Within HSE06 on r2SCAN geometries, an O atom (bonded to 1 Ga and 2 Zn at 1.79 to 1.95 Å) in a-InGaZnO4 model prepared by cooling at 3 K/ps (defect-free quenched configuration #5) (remark: such values missed their lab check; a learned potential made the glass) is found to have a quadrupole coupling C_Q of ¹⁷O of 4.93 MHz.